Calculated properties

Formula; Symmetry; Theory; ε_inf specified in the AMSET settings
BeP2; C2/c; perturbation theory (r2SCAN); 9.1
LaF3; P63/mmc; perturbation theory (r2SCAN); 2.8
MgHgSeS; P3m1; perturbation theory (r2SCAN); 6.4
Rb2MgTe2; Ibam; perturbation theory (r2SCAN); 3.9